Computed values

When AgPu₂O₈ (C2/m) is calculated with r2SCAN, the total magnetic moment per atom is 0.0 μB/atom. We ran r2SCAN+U on CaZnVF₆ (P3̄1c) and found that its total magnetic moment per atom is 0.3 μB/atom. We ran r2SCAN on Y₂ScGa₂ (P4/mbm) and found that its total magnetic moment per atom is 0.0 μB/atom. We ran r2SCAN+U+rVV10 on Na₂TlMnCl₆ (R3) and found that its total magnetic moment per atom is 0.0 μB/atom. We ran r2SCAN on Ti3Nb (Pmmn) and found that its total magnetic moment per atom is 0.0 μB/atom. We ran r2SCAN on Nb₅Co₄P₄ (I4/m) and found that its total magnetic moment per atom is 0.4 μB/atom. When Mn2OF2 (P1) is calculated with r2SCAN+U, the total magnetic moment per atom is 0.0 μB/atom. We ran r2SCAN+U on Pu4ZrO10 (R-3m) and found that its total magnetic moment per atom is 0.0 μB/atom. We ran r2SCAN on SrYSi2 (Amm2) and found that its total magnetic moment per atom is 0.0 μB/atom. When MoN₂F₄ (P1̄) is calculated with r2SCAN+U+rVV10, the total magnetic moment per atom is 0.0 μB/atom. When Li₈NpSe₆ (R3̄) is calculated with r2SCAN, the total magnetic moment per atom is 0.0 μB/atom. We ran r2SCAN on PuTa3O10 (Fddd) and found that its total magnetic moment per atom is 0.2 μB/atom. We ran r2SCAN on Ti₆IrGa₃ (P2₁/m) and found that its total magnetic moment per atom is 0.0 μB/atom. When Na₃(CO₃)₂ (Pnnm) is calculated with r2SCAN, the total magnetic moment per atom is 0.1 μB/atom. We ran r2SCAN+U on Rb₂Co(H₂P₂O₇)₂·2H₂O (P1̄) and found that its total magnetic moment per atom is 0.1 μB/atom. We ran r2SCAN on Ca₂NiIrSn₂ (Ibam) and found that its total magnetic moment per atom is 0.1 μB/atom.